formula, space group, system, functional, result
Y₂TeO₆, "R3̄, no. 148", "neutral Te interstitial, 36-atom cell, from the pure elements", PBEsol, formation energy 2.0 eV
goethite (HFeO₂), -, "neutral H interstitial, 32-atom cell", PBE+U, net spin moment of the cell 1 μB; largest spin moment on one atom 3.819 μB
ZrTi3N4, P4/mmm, "(110) surface, 10.8 Å film", PBEsol, density of states within about 0.2 eV of the Fermi level 0.415 states/eV per atom
WMoSi4, -, "(100) film, about 8 Å thick ({001} on the underlying tetragonal axes), with As for the outermost Si", PBEsol, mean distance to the nearest neighbour 2.613 Å; height between the outermost atoms 6.774 Å; distance from a replaced site to the nearest atom of the rest of the film 2.672 Å